Simulation summary

Calculations on the (001) surface of HfTi3N (C2/m) with r2SCAN meta-GGA yield an E_surf of 2.09 J m-2.

With r²SCAN+rVV10, we obtain for Cu2SnSeS2 (Imm2) a formation energy per atom of -0.40 eV atom⁻¹.

With r2SCAN meta-GGA, we obtain for GaIr₅Sc₂B₂ (P4/mbm) a G-modulus of 123 GPa and a tensile modulus of 316 GPa.

Calculations on Ge₃As₂Se₆ (R3̄m) with vdW-DF3-opt2 yield a formation energy per atom of -0.19 eV atom⁻¹.

Calculations on the (001) surface of TaPd5 (C2/m) with r2SCAN meta-GGA yield an E_surf of 1.85 J m-2.

With r²SCAN+rVV10, we obtain for AlCuFe (P4/nmm) a maximum local magnetic moment of 2.46 Bohr magnetons, a μ_0M of 0.73 T, a magnitude of the spin polarization at the Fermi level of 28 % and a lowest energy among non-FM spin configurations, referenced to FM of 9 meV per magnetic atom.

Calculations on Ir₃MnEr₂ (P6₃/mmc) with r2SCAN meta-GGA yield a spin polarization of the current (negative for minority spin) of 0.00 %, a smallest principal value of the plasma frequency tensor of 1.55 eV, a max. eigenvalue of the ω_p tensor of 1.78 eV, a ρλ product of 31.4 10⁻¹⁶ Ω m², a resistivity × electron MFP, best axis of 28.9 10⁻¹⁶ Ω m² and a ρ_0λ along the worst transport axis of 38.2 10⁻¹⁶ Ω m².

Calculations on Sn incorporated on the Se sublattice (Sn_Se) in Zn₂CdSe₃ (Cc) with the study of a defect (r²SCAN+rVV10, along one configuration coordinate) yield a defect emission linewidth (FWHM) at room temperature of 0.38 eV and a defect Huang-Rhys factor S of 27.5.

Calculations on NdKO₂ (R3̄m) with HSE06 hybrid DFT (remark: 4f moments left out) yield a total magnetic moment per atom of 0.00 μ_B/atom.

Calculations on the wurtzite MgS (101̄0) surface with r2SCAN meta-GGA yield a VBM depth below vacuum of 6.57 eV.

With r²SCAN+rVV10, we obtain for Sn₃RhSr₃ (C2/m) a mean atomic volume of 29.9 Å^3/atom.

Calculations on orthorhombic perovskite RhSrO₃ with r2SCAN meta-GGA yield a maximum local magnetic moment of 0.50 Bohr magnetons, a μ_0M of 0.19 T, a magnitude of the spin polarization at the Fermi level of 100 % and a lowest energy among non-FM spin configurations, referenced to FM of 34 meV per magnetic atom.

Calculations on Ga₂Ag₂Te₃Se (C2) with an optimally tuned hybrid (PBE-based) yield a tuned short-range exact-exchange mixing parameter of 30.1 % and a Wannier spread Ω of the orbital used for tuning of 3.20 Å².

Calculations on B2 FeCo (Pm-3m) with r²SCAN+rVV10 yield a G-modulus of 122 GPa and a tensile modulus of 305 GPa.

With revTPSS, we obtain for Zn₄Nd₃Si₄ (Immm) a mean atomic volume of 18.9 Å^3/atom.

Calculations on Ni₂Te₄I (C2) with r²SCAN+rVV10 yield a G-modulus of 18 GPa and a tensile modulus of 46 GPa.